r²SCAN+rVV10 run on AlN(0001) at 3 F per 4 top-layer Al, in which 4.0 N atoms per nm² have each been replaced by 3 F, 1.00 nm² cell (remark: a rebuilt layer, which a real surface needn't reach; the polar slab has an unscreened field) finished: valence band maximum of the slab's upper half relative to vacuum = -8.38 eV, conduction band edge of the slab's upper half on the absolute (vacuum) scale = -3.40 eV
rev-vdW-DF2 run on a single Re adatom on bare Si(100), with buckled dimers (p(2×2)), including any reaction with the surface (remark: the same calculation in r2SCAN+rVV10 missed its lab check; an atom lies within the surface; another search's cluster is lower in this method; it reacts with the surface, and a lower structure may well be missing) finished: energy released on adsorbing a free atom from vacuum (positive if exothermic) = 7.71 eV
LDA on PBEsol geometries run on Ru50W50 as a non-crystalline solid, melt-quenched (remark: a learned potential made the glass) finished: electronic density of states at the Fermi energy = 0.84 states/(eV atom)
r²SCAN+rVV10 run on one Cl2 molecule on free-standing monolayer h-BN with a 13-atom hole (the three rings about one B) whose 9 rim atoms each carry one H, in its physisorption well finished: maximum atomic displacement in the sheet = 0.08 Å, total magnetic moment = 0.00 μ_B
optB88-vdW//rev-vdW-DF2 run on NH3 adsorbed on Ir(211) precovered with 1.6 hfac per nm², 1.82 nm² cell, hfac: hexafluoroacetylacetonate (remark: the same calculation in rev-vdW-DF2 missed its lab check on clean surfaces; the clean surface's cell may differ in width) finished: change in adsorption energy relative to the clean surface (positive = weaker binding) = -0.39 eV
r²SCAN ΔSCF on r²SCAN+rVV10 geometries run on hydroxylated anatase TiO2(001), with 4.7 terminal OH per nm², Ti atom (in HI2OTi; bonded to O and 2 I, and to 2 O of the surface) of the adsorbed product of the step O-TiI3* + H2O → O-TiI2(OH)* + HI (earlier: TiI4 binds at O-H and loses I as HI), coverage 0.78 per nm² (remark: its lab check passed, but had no case like this; the real surface's full reconstruction is left out; its calibration, in a metal, may not carry over; the product may have lower forms; less sure for a transition metal in a compound) finished: BE(Ti 2p3/2) relative to E_vac of the surface prior to adsorption (single-line experimental calibration) = 462.67 eV
TASK run on a Si vacancy near the interface of SiO2 on relaxed Si0.25Ge0.75(001), 1.0 Å into the Si0.25Ge0.75 from interface 1, at a site bonded to 1 Ge + 1 O + 2 Si (remark: one site in one model; one charge is only metastable; the defect moves or rebonds away from this site; includes a wider rearrangement of the stack; its rebonding leaves an atom further out short of a bond; not converged with the cell's size; the same calculation in HSE06 missed its lab check) finished: -2/-3 CTL relative to the Si0.25Ge0.75 VBM = 1.91 eV
DD-r²SCAN run on zinc-blende InP (F-43m), Ru on In's site, net spin 1 μB at charge 0 and 2 μB at charge -1 (remark: such values missed their lab check) finished: FWHM at 0 K of the luminescence from hole capture by a centre of charge -1 = 0.14 eV
r²SCAN run on Ti on Si's site near the interface of pseudomorphic Si0.75Ge0.25 on Si(001), 2.1 Å into the Si0.75Ge0.25 from interface 1, at a site bonded to 4 Si (remark: one site in one model) finished: disproportionation energy U_eff for 2 D^q → D^(q+1) + D^(q−1), q = 0 = 1.20 eV
HSE06 on r²SCAN geometries run on amorphous ternary oxide containing gallium and zinc in a mole ratio of 1 to 2, O atom (bonded to 1 Ga and 2 Zn; 2.50 Å from the defect) at an O vacancy (charge 0; the missing O was bonded to 2 Ga and 1 Zn; nearest metals Zn at 1.5 Å, Ga at 1.9 Å, Ga at 2.4 Å, Ga at 2.9 Å and Zn at 3.2 Å) (remark: such values missed their lab check; a learned potential made the glass; includes a lasting rearrangement of the glass) finished: nuclear quadrupole coupling constant C_Q of ¹⁷O = 4.73 MHz
HSE06 ΔSCF run on amorphous HfO2 on amorphous InGaZnO4, O atom (bonded to 2 Zn at 1.87 to 1.92 Å and 1 In at 2.03 Å; 2.5 Å from the defect's centre; 0.4 Å into the amorphous InGaZnO4 from the interface) at an O vacancy (charge +2; 2.4 Å into the amorphous InGaZnO4 from the interface) in a stack (remark: atoms' shifts narrowly missed their lab check; one small model of the interface; includes a wider rearrangement of the stack; atoms move off their sites) finished: XPS binding-energy shift of O 1s from the same atom's defect-free value = 0.78 eV
LAK on r²SCAN geometries run on amorphous In-Ga-Zn oxide (In:Ga:Zn = 2:1:3), O atom (bonded to 2 In and 2 Zn; 3.29 Å from the defect) at interstitial H (charge +1; as a hydroxyl; nearest metals In at 2.5 Å, In at 2.7 Å, In at 2.8 Å, Zn at 2.9 Å and Zn at 3.1 Å) (remark: such values missed their lab check; a learned potential made the glass) finished: nuclear quadrupole coupling constant C_Q of ¹⁷O = -2.60 MHz
r²SCAN+rVV10 run on amorphous InGaZnO4 surface at a coverage of 6.9 OH per nm², N atom (in C6H16HfN2; bonded to 2 C and Hf) of the adsorbed product of the step O-H* + O-Hf(NEtMe)3* → (O)2Hf(NEtMe)2* + HNEtMe (earlier: Hf(NEtMe)4 binds at O-H and loses NEtMe as HNEtMe), coverage 0.86 per nm² (remark: one small patch, and a learned potential made the glass; the surface is metastable, as it has a lower form; the product may have lower forms) finished: nitrogen–carbon bond length = 1.45 Å, nitrogen–hafnium bond length = 2.03 Å, vertical distance above the highest heavy atom of the adsorbate-free surface = 2.5 Å
rev-vdW-DF2 run on one aluminum atom adsorbed on a 1T-phase HfS2 monolayer (remark: the same calculation in r2SCAN+rVV10 missed its lab check on barriers) finished: surface migration energy by the hopping mechanism, easiest direction = 0.144 eV
HISS run on 4H-SiC, C(i)-P(C) complex, on the hexagonal site of C, net spin 0 μB at charge +1 and 1 μB at charge 0 (remark: may be a broken-symmetry spin state; it has rearranged away from the named sites; one vibration describes it poorly; such values missed their lab check) finished: electron–phonon coupling strength (Huang–Rhys factor) in charge state +1, from the geometry of charge state 0 = 33, energy of the effective phonon mode at charge +1, 1D configuration coordinate for the +1/0 transition = 44 meV, electron–phonon coupling strength (Huang–Rhys factor) in charge state 0, from the geometry of charge state +1 = 10, energy of the effective phonon mode at charge 0, 1D configuration coordinate for the +1/0 transition = 55 meV, FWHM at 0 K of the luminescence from hole capture by a centre of charge 0 = 0.35 eV
LAK on r²SCAN geometries run on amorphous ternary oxide containing gallium and zinc in a mole ratio of 1 to 5, O atom (bonded to 4 Zn; 3.96 Å from the defect) at an O vacancy (charge 0; the missing O was bonded to 5 Zn; nearest metals Zn at 1.9 Å, Zn at 2.0 Å, Zn at 2.1 Å, Zn at 2.4 Å and Zn at 2.6 Å) (remark: such values missed their lab check; a learned potential made the glass) finished: nuclear quadrupole coupling constant C_Q of ¹⁷O = -2.04 MHz